Calculated properties

Sn2SiSe2S2 (space group Cm) | PBE0 (remark: doubtful: it includes the strain energy of another functional's geometry) | ΔE_mix vs. Cm Sn2SiSe4 and Cm Sn2SiS4: -14.28 meV per atom
monoclinic Sn2SiSeS3 (space group Cm) | HSE06 hybrid DFT (remark: doubtful: the cell and its end members may not have kept one structure) | ΔE_mix vs. Cm Sn2SiSe4 and Cm Sn2SiS4: -2.065 meV per atom
monoclinic Sn2SiSe3S (space group Cm) | PBE0 (remark: doubtful: it includes the strain energy of another functional's geometry) | ΔE_mix vs. Cm Sn2SiSe4 and Cm Sn2SiS4: -1.271 meV per atom